Calculated properties

r2SCAN run on AlIn5P2As3Sb (space group Pm) finished: density = 5.085 g/cc, mean nearest-neighbour distance = 2.558 angstrom, a-axis lattice constant = 6.007 angstrom, b-axis lattice constant = 4.261 angstrom, lattice parameter c = 12.88 angstrom, cell angle beta (conventional cell) = 90.03 degrees
r2SCAN run on chalcopyrite AgGaTe2, Be substituting for Ag, 1 in 8 (remark: doubtful) finished: energy of substitution = 0.75 eV
HSE06 run on Pu2Ir3Rh3B4 (space group P6/mmm) finished: average DOS within approximately ±0.4 eV of the Fermi level = 0.252 states/eV per atom, spin polarisation of the electronic states near the Fermi level = 31.86 %, largest on-site spin moment = 4.969 Bohr magnetons
PBEsol+DMFT run on Co4Pt4Ni (space group I4/mmm), Ag_{Pt}, 1 in every 12 substituted finished: maximum dynamically screened moment of a d shell in the paramagnetic state = 1.277 Bohr magnetons, instantaneous d-shell moment (maximum over sites) = 1.787 Bohr magnetons
r2SCAN run on Nb3Au2 (space group I4/mmm), Ti substituting for Nb (next to 2 Au and 12 Nb), 1 in 15 finished: energy of substitution = 0.17 eV
HSE06 run on Ir3Co (100) surface (space group Imm2), slab thickness = 8.1 Å finished: average DOS within approximately ±0.2 eV of the Fermi level = 0.514 states/eV per atom, spin polarisation of the electronic states near the Fermi level = -10.76 %, largest on-site spin moment = 2.477 Bohr magnetons
PBEsol run on Mn2FeInN (space group P4/mmm), neutral V_{In}, periodic cell with 30 atoms (remark: doubtful: it relaxed to a cell whose proportions differ from the given one's by over 8%) finished: average DOS within approximately ±0.4 eV of the Fermi level = 0.961 states/eV per atom, spin polarisation of the electronic states near the Fermi level = -10.63 %, net spin magnetization integrated over the cell = 20.6 Bohr magnetons, largest on-site spin moment = 1.539 Bohr magnetons
r2SCAN+D3(BJ) run on VTeI (space group P21/m), 2D form, 1 layer thick finished: CBM depth below vacuum = 4.55 eV
r2SCAN+rVV10 run on Ta2W2Se7Te (space group Pm), neutral Te-on-Ta antisite (next to 6 Se), 24-atom cell finished: average DOS within approximately ±0.4 eV of the Fermi level = 0.390 states/eV per atom
DSH run on Hf3GeO8 (space group P2/m), Y_{Hf} (site 1 of 2), 1 in every 6 substituted finished: theoretical energy separation between the highest filled and lowest empty states = 4.092 eV, net spin magnetization integrated over the cell = 1 Bohr magnetons, largest on-site spin moment = 0.899 Bohr magnetons
PBEsol run on SrCa2Cu2 (space group Cc), neutral V_{Ca} (3-fold site), relative to the pure elements, supercell of 30 atoms finished: defect formation energy = 1.38 eV
HSE06 run on Mg2RuSn (0001) surface (space group P63/mmc), slab thickness = 8.6 Å finished: average DOS within approximately ±0.2 eV of the Fermi level = 0.475 states/eV per atom
HSE06 run on K3WS4 (001) surface (space group I-43m), slab thickness = 11.4 Å finished: work function φ = 3.09 eV
HSE03 run on TaPt2Se6 (space group P-3m1), substitutional vanadium impurity at the Ta site, 1 in every 4 substituted (remark: doubtful: differences from other cells or methods may come from unequal k-meshes, smearings or other settings) finished: net spin magnetization integrated over the cell = 2.178 Bohr magnetons
MACE-MPA-0 (machine-learned potential) run on TiZnGa (space group P-6m2), neutral Ga_{Zn}, relative to the pure elements, supercell of 36 atoms finished: defect formation energy = -0.17 eV
PBEsol run on TiNb4Mo5 (space group P4/mmm), (101) surface, 12.5 Å film finished: average DOS within approximately ±0.2 eV of the Fermi level = 0.884 states/eV per atom